First-principles data

crystal; case; theory; remark; transition level above valence band of Si0.75Ge0.25 (+1/0) [eV]
N on Si's site near the interface of SiO2 on Si0.75Ge0.25(001) strained to Si; in the Si0.75Ge0.25, 3.8 Å away from interface 1; HISS; "one site in one model; one charge is only metastable; the same calculation in HSE06 missed its lab check"; -0.15